FeCl2(10-14), reaction Fe(CH3)* + Cl* + CH4(g) → Fe(CH3)2* + HCl(g) at a top Fe atom (originally bonded to 5 Cl), 1.50 nm² cell | HSE06-D3(BJ)//r2SCAN+rVV10 (remark: not checked against measurements; another spin state is close in energy; includes a rearrangement of the surface) | reaction energy of ligand uptake: 4.11 eV
on-surface decomposition of Al(N(CH3)2)2Cl* to Al(N(CH3)2)2* and Cl* on D0₂₃ ZrAl3(110) with Al termination | RPBE//rev-vdW-DF2 | activation energy (E_a) relative to the adsorbed reactant state: 0.24 eV | TS energy vs. gas-phase reactant: -1.27 eV
wet-etch step in which water, helped by H3PO4, breaks the Si-Si bond of SiH(OH)-Si on an edge of a ten-atom silicon cluster terminated by H (cluster model of the (100) Si face), 3 extra explicit H2O, [etchant] = 1 M, associative pathway | PBE0-D3(BJ)/SMD//B3LYP-D4 (remark: this method missed its lab check) | activation free energy at 25 °C (largest rise from the reactants or any earlier minimum): 94.3 kJ/mol | log10 k (Eyring, per bond, k in s⁻¹, 25 °C, 1 M etchant): -3.7
bare monoclinic ZrO2(-111), C atom (in C3H8N; bonded to 3 H and N) of the adsorbed product of the step Hf(NEtMe)4 → Hf(NEtMe)3* + NEtMe*, coverage 0.75 per nm² | PBEsol ΔSCF on r2SCAN+rVV10 geometries (remark: not checked against measurements; the product may have lower forms) | carbon 1s core-electron binding-energy shift relative to C bonded to 3 H and N in gaseous Hf(NEtMe)4, averaged over 4 such atoms: -0.70 eV
V2N in P-31m, trigonal, solute Ga atoms, rich limits from the elemental reference phases or the onset of spontaneous vacancy formation, neglecting secondary compound phases | optB86b-vdW on r2SCAN geometries (remark: not checked against measurements) | activation energy for interstitial diffusion at equilibrium under V-rich conditions, referenced to the most stable site: 3.77 eV | activation energy for interstitial diffusion at equilibrium under N-rich conditions, referenced to the most stable site: 5.41 eV
α-cristobalite SiO2(101) surface with 4.9 single silanol groups/nm², reaction O-WF5* + HCOOH → O-WF4(O2CH)* + HF (co-reactant's ligand exchange; following O-H* + WF6 → O-WF5* + HF; the grafted W is bonded to one O of the surface), computational cell spanning 1.63 nm^2 | r2SCAN+rVV10 (remark: so low a frequency is only rough) | transition-state ν_imag (lower bound): 119 cm⁻¹
amorphous multicomponent oxide with In, Ga and Zn cations in a mole ratio of 1:2:1, Ga atom (bonded to 4 O; 3.16 Å from the defect) at an O vacancy (charge 0; the missing O was bonded to 1 In, 1 Ga and 1 Zn; nearest metals Ga at 1.7 Å, Zn at 1.7 Å, In at 2.9 Å, Ga at 3.1 Å and Ga at 3.2 Å) | DFT-r2SCAN (remark: not checked against measurements; a learned potential made the glass; includes a lasting rearrangement of the glass; with the core hole its sign may differ) | initial-state gallium 1s core-electron binding energy minus its mean value in the film without defects: -0.24 eV | initial-state chemical shift of the Ga 1s XPS binding energy from the same atom's defect-free value: -0.06 eV
polar Pca2₁ phase of Hf0.5Zr0.5O2 with 3.12 cat.% Sr and compensating vacancies on 1.56% of O sites, (111)-oriented film at -2% epitaxial strain, biaxial, one Zr16Hf15SrO63 special quasirandom structure, uniform switching through the Pbcm phase, oxygen ions passing through the cation planes | DFT-PBEsol (remark: the same calculation in r2SCAN+rVV10 missed its lab check; real films switch at far lower fields) | intrinsic E_c from the steepest slope of the path (forward): 16.6 MV/cm | intrinsic coercive field from the maximum slope of the switching path, backward: 19.4 MV/cm
4H-SiC in P63mc, interstitial N, 4H polytype, charge -1, no free-carrier scattering, 1e20 defects/cm³, averaged over directions | r2SCAN + T-matrix and Boltzmann transport (remark: this method missed its lab check on dopants that give free carriers; the defect's scattering is probably a little low) | phonon heat conductivity at a temperature of 200 K: 314 W m⁻¹ K⁻¹ | phonon heat conductivity at a temperature of 400 K: 139 W m⁻¹ K⁻¹ | phonon heat conductivity at a temperature of 600 K: 95.3 W m⁻¹ K⁻¹
NiAl in Pm-3m, under a constant hydrostatic tension of 2 GPa, in tension along [100], other stresses relaxed, stress and strain counted from the hydrostatic state | DFT-r2SCAN | dilatation at 30% applied strain in tension: 6.5 % | dilatation at 32.5% applied strain in tension: 7.8 % | dilatation at 35% applied strain in tension: 9.1 % | dilatation at 37.5% applied strain in tension: 10.5 %
intermediate in the aqueous oxidation of the Ge-Ge bond of Ge(OGeH3)3-GeH3 (a cluster model of germanium under its native oxide) by peracetic acid, 3 further explicit waters, etchant at 1 mol/L, multistep oxidation; at this point: adduct | B3LYP-D4/C-PCM | Ge–Ge distance to the leaving group: 2.437 Å
amorphous Ga-Zn-O with Ga:Zn = 1:1, Ga atom (bonded to 4 O at 1.81 to 1.92 Å), quenched structure 5, no defects | DFT-r2SCAN (remark: such values missed their lab check; a learned potential made the glass) | ⁷¹Ga quadrupole coupling C_Q (eQV_zz/h): -23.4 MHz | quadrupolar asymmetry parameter η_Q: 0.57
α-In2Se3-like In2S3 homobilayer in AbBcA BaCcB registry (bottom layer tetrahedral side down, top layer tetrahedral side up), biaxial strain of +2%, stacking sequence read from the bottom up, capital letters denote anions | r2SCAN+rVV10 (remark: not checked against measurements) | VB maximum position w.r.t. the vacuum above the slab (at 0.41 of the Γ→K segment): -5.631 eV | wavefunction weight on layer 1 from the bottom at the valence band edge E_v: 50 % | wavefunction weight on layer 2 from the bottom at the valence band edge E_v: 50 % | vacuum-aligned CBM at the Gamma point (top-side vacuum reference): -4.459 eV | projected weight of the lowest-energy conduction band state on layer 1 from the bottom: 54 % | projected weight of the lowest-energy conduction band state on layer 2 from the bottom: 46 %
adsorbate-free GaAs(110), reaction SiH4(g) → SiH3* + H* (dissociative adsorption; SiH3 goes to the As atom and H to the Ga atom) at two top atoms that face each other across a trough (bare Ga and bare As), 1.35 nm² simulation cell | RPBE//r2SCAN+rVV10 (remark: not checked against measurements) | binding energy before reaction (negative if bound): 0.15 eV | ΔE_rxn from the separated reactants to the product: 0.37 eV
adsorbed Ru 2-mer on O-modified Mo(110) (2×1 adlayer, θ = 1/2, threefold-coordinated sites), most stable structure found, including reactions with the surface | r2SCAN+rVV10 (remark: this method missed its lab check; may include a change of the surface itself; it reacts with the surface, and a lower structure may well be missing) | average adatom–adatom binding energy per atom of the cluster, isolated-adatom reference (positive = attractive): 0.25 eV
ZrSi2 in Cmcm, orthorhombic, substrate-free layer, 0.55 nm thick, parallel to the (001) plane, 3-atomic-layer-thick film | DFT-r2SCAN | density of states at the Fermi level: 0.456 states/(eV atom)
a-HfO2 between two TiN(001) contacts, added N atom (bonded to 3 Hf at 2.09 to 2.14 Å and 1 Ti at 2.11 Å; 2.2 Å into the amorphous HfO2 from the electrode's outer plane) at interstitial N (2.2 Å into the amorphous HfO2 from the electrode's outer plane) in a stack | PBEsol ΔSCF on r2SCAN geometries (remark: atoms' shifts narrowly missed their lab check; one small model of the interface; the stack has a lower, rebuilt form; includes a wider rearrangement of the stack) | N 1s CEBE (zero at E_F, scale calibrated to one measured line): 396.58 eV | N 1s XPS chemical shift from the mean line of the electrode interior in the defect-free stack: -0.78 eV | initial-state part of ΔE_B(N 1s) w.r.t. the mean E_B of interior electrode sites with the defect absent: -1.19 eV | total minus initial-state N 1s core-level shift, both measured from the mean line inside the electrode in the defect-free model: 0.41 eV
O interstitial near the amorphous Al2O3/amorphous In3GaZn2O8 interface, site 6.2 Å deep on the a-In3GaZn2O8 side of interface 2, coordination 1 In + 2 O for q = +2, 2 In + 1 Zn for q = -2 | DFT-r2SCAN (remark: one site in one model; a metastable level in HSE06; the glass itself may hold the carrier; the defect moves or rebonds away from this site; its depth differs with its charge; the same calculation in HSE06 missed its lab check) | E(0/-1) − E_V, with E_V of amorphous In3GaZn2O8: 0.80 eV
monoclinic Ga2O3, Os substitutional on Ga, charge +1, spin 1, on the Ga site with 6 O at a mean 2.00 Å, about Cs symmetry, nucleus: O with 2 Ga at 1.86 to 1.97 Å and 1 Os at 1.99 Å, 1.99 Å from the atom with the most spin, mean of 2 alike | DFT-HSE06 | isotropic hyperfine interaction with the oxygen-17 nucleus: -4.76 MHz | A_dip(¹⁷O) (A∥ = A_iso + 2A_dip): -6.87 MHz | ¹⁷O quadrupolar coupling constant C_Q: 4.88 MHz | electric field gradient asymmetry parameter: 0.59 | local spin population from Voronoi analysis: 0.079 electrons | integrated s spin density inside the atomic PAW sphere: 0.001 electrons
Ag at the coincidence interface of Ir(111) with cubic (3C) SiC(111) terminated by Si, solute coverage 1 atom per 0.77 nm², 4:3 coincidence cell, 30° rotation, SiC strained 1.9% and 1.9% | DFT-r2SCAN (remark: not checked against measurements; an idealized interface, with no sites tried inside the SiC; the conductor would break within itself first; includes a transfer of charge that parted faces wouldn't have) | surface segregation energy, substitutional solute in bulk Ir to the SiC fracture surface, negative if bound: -1.36 eV
AlF3(tetrahydrofuran) → AlF2(tetrahydrofuran) + F• (gas phase), thf: tetrahydrofuran | CCSD(T)//ωB97X-D3(BJ) (remark: not checked against measurements) | bond cleavage energy at 0 K: 7.23 eV
P vacancy near the HfO2/In-terminated InP(001) interface, 4.9 Å into the InP from interface 2, the lower cation-terminated (001) face of InP against HfO2, at a site bonded to 4 In | TASK (remark: one site in one model; a metastable level in HSE06; the same calculation in HSE06 missed its lab check) | +1/0 CTL relative to the InP VBM: 0.83 eV | 0/-1 CTL relative to the InP VBM: 0.52 eV
ZrC in Fm-3m, cubic, Pd diffusion via vacancies, substitutional on the Zr site, paired with V_Zr | DFT-r2SCAN (remark: this method missed its lab check; a lower path may be missing) | diffusion activation energy at constant vacancy concentration: 2.06 eV
As dangling bond (backed by two Ga and one Al) with added SH near the interface of Al2O3 on As-terminated GaAs(001), depth 1.0 Å in GaAs from interface 2, between its lower As-terminated (001) face and Al2O3 | DFT-HSE06 (remark: one site in one model; shallow levels aren't counted; a lower structure may be missing; the passivant also bonds to other atoms) | stable charge state across the GaAs band gap: 0.00 e
amorphous multicomponent oxide with In, Ga and Zn cations in a mole ratio of 3:1:1, In atom (bonded to 6 O and 1 H; to 6 O without the defect; 2.11 Å from the defect) at an O vacancy with one H 2.8 Å away (charge -1; as H on metal; the missing O was bonded to 3 In; the metals nearest to the vacant site are In at 1.6 Å, In at 1.8 Å, In at 2.3 Å, In at 3.2 Å and Ga at 3.6 Å) | DFT-r2SCAN (remark: such values missed their lab check, which had only other elements; a learned potential made the glass; it may ionize in a larger cell; metals trap two of the electrons, and in HSE06 such forms are almost never as stable as charge +1) | C_Q (e²qQ/h) of ¹¹⁵In: 199 MHz | quadrupolar asymmetry parameter η_Q: 0.60
reaction H2* → 2 H* on Si-terminated Mo3Si(110) precovered with 8.9 Cl per nm², periodic surface cell of 1.35 square nanometres | optB88-vdW//rev-vdW-DF2 (remark: the same calculation in rev-vdW-DF2 missed its lab check on clean surfaces' barriers; the saddle has no imaginary mode on a rigid slab; the saddle is mainly another motion than the bond's breaking) | activation energy (E_a) relative to the adsorbed reactant state: 0.60 eV | reverse activation energy relative to the separately adsorbed products: 0.81 eV | TS energy vs. gas-phase reactant: 0.53 eV
the aqueous cleavage of the Al-O bond of AlCl2(H2O)-OAl(OH)2(H2O) (a cluster model of Al2O3) by HF, 3 further explicit waters, etchant at 1 mol/L, a path on which the metal first binds the new group | LC-ωPBE-D3(BJ)/SMD//B3LYP-D4 (remark: this method missed its lab check; the metal has fewer neighbors than in many solids, so may react far more easily than its film; the metal may hold too few waters; ωB97M-V's barriers on metals are below measured ones; forms with a further bridge, which can be much lower, were left out) | activation free energy at 25 °C (largest rise from the reactants or any earlier minimum): 40.8 kJ/mol | log10 k (Eyring, per bond, k in s⁻¹, 25 °C, 1 M etchant): 5.7
SiO2 on the basal planes of 4H-SiC, O atom (bonded to 2 Si at 1.59 to 1.64 Å with an angle of 168°; 2.8 Å from the defect's centre; 2.6 Å into the amorphous SiO2 from the interface at the Si face (0001) of 4H-SiC) at a Si dangling bond (backed by three C) with added SH (charge 0; 0.8 Å into the amorphous SiO2 from the interface at the Si face (0001) of 4H-SiC) in a stack | DFT-HSE06 (remark: one small model of the interface) | net charge on O from ground-state IAO population analysis: -0.93 e
GaAlSb2 in P-4m2, K on Al's site, an ordered alloy | r2SCAN+rVV10 with HSE06 band edges (remark: a further charge may be stable) | highest stable defect charge state: 0.00 e | lower end of the stable charge-state range: -2 e
bare monoclinic HfO2(001), etch step *HfF2 + HF(g) → *HfF2-F + H (on 1 O), where F is shared with Hf (HF splitting its H-F bond; once the site has reacted with 2 HF), 1.06 nm² cell | r2SCAN+rVV10 (remark: the saddle covers only a later part of the step; the saddle may be that of another motion; the surface is metastable, as it has a lower form) | ΔE_ZPE for the barrier measured from the adsorbed state: 0.03 eV | ΔZPE of the transition state relative to the separated reactants: 0.09 eV
Cu in Fm-3m, randomly placed In atoms on Cu sites, 5.8 per 100 lattice sites | DFT-PBEsol | mass density: 9.32 g/cc | (V − V_perfect)/V_perfect at equal number of lattice sites (uncertainty ≥ 0.5 pp): 5.2 %
amorphous multicomponent oxide with In, Ga and Zn cations in a mole ratio of 2:1:2, O atom (neighbours Ga at 1.83 Å (which has 4 O), Zn at 1.97 Å (3 O), In at 2.13 Å (4 O); 2.75 Å from the defect) at an O vacancy (charge 0; the missing O was bonded to 2 In and 1 Zn; nearest metals In at 1.7 Å, In at 1.9 Å, Zn at 2.0 Å, Zn at 2.9 Å and Ga at 3.6 Å), spectral broadening 1 eV, measured ZnO peak used as the energy calibration standard | r2SCAN with a full core hole (remark: not checked against measurements; a learned potential made the glass) | absolute height of the 1st of 3 peaks in the oxygen K-edge absorption spectrum: 0.96 Mb | O K-edge XANES peak height (absolute cross section, 2nd of 3 peaks): 1.20 Mb | O K-edge NEXAFS cross section at the 3rd of 3 maxima: 0.36 Mb